Computed values

## Ti3VMn4 in P4/mmm, Mn_V^0 defect, 32-atom simulation cell, with respect to the elemental phases
DFT (PBEsol) results
defect formation energy: 0.59 eV

## La2Y3LuO9 in P3m1, v_La^0 defect (site 1 of 2), 45-atom simulation cell, with respect to the elemental phases
r2SCAN+D3(BJ) results
remark: doubtful: it includes the strain energy of another functional's geometry
defect formation energy: 13.92 eV

## ScRhCoIn in F-43m, v_Sc^0 defect, 32-atom simulation cell, with respect to the elemental phases
r2SCAN+rVV10 results
defect formation energy: 4.39 eV

## CsCrSe2 in R-3m, v_Cs^0 defect, 52-atom simulation cell, with respect to the elemental phases
r2SCAN+rVV10 results
remark: doubtful: it includes the strain energy of another functional's geometry
defect formation energy: 2.22 eV

## LaSnBi2 in P4/mmm, Bi_Sn^0 defect, 32-atom simulation cell, with respect to the elemental phases
r2SCAN+SOC results
defect formation energy: -0.12 eV

## RbScCr2O8 in C2/m, v_Sc^0 defect, 48-atom simulation cell, with respect to the elemental phases
DFT (PBEsol) results
remark: doubtful: the cell, or its vacuum, may be too small for this result
defect formation energy: 13.39 eV

## CaCrF6 in R-3, v_F^0 defect, 32-atom simulation cell, with respect to the elemental phases
DFT (PBEsol) results
defect formation energy: 3.13 eV

## SnB2TiO6 in R-3, v_O^0 defect, 40-atom simulation cell, with respect to the elemental phases
mBEEF results
remark: doubtful: it includes the strain energy of another functional's geometry
defect formation energy: 5.84 eV